DFT results

At the DFT-r2SCAN level, monoclinic BaPd(SO₄)₂ (#12) shows an elastic constant (C44) of 24.1 GPa, an elastic constant (C55) of 14.9 GPa, an elastic constant (C66) of 8.9 GPa, an elastic constant (C15) of 3.5 GPa, an elastic constant (C25) of -10.5 GPa and an elastic constant (C35) of -11.3 GPa.
At the DFT-r2SCAN level, orthorhombic YAsO (#44) shows an absorption of a small sphere in water (400 to 700 nm) of 15 μm²/μm³ and an absorption of a small sphere in water (700 to 1350 nm) of 3.3 μm²/μm³.